First-principles data

When Al vacancy diffusion along the Σ3(112)[1-10] symmetric tilt grain boundary in CsCl-type NiAl is calculated with r2SCAN (remark: not checked against measurements), the segregation energy from the same defect in bulk NiAl (negative if bound) is -0.39 eV.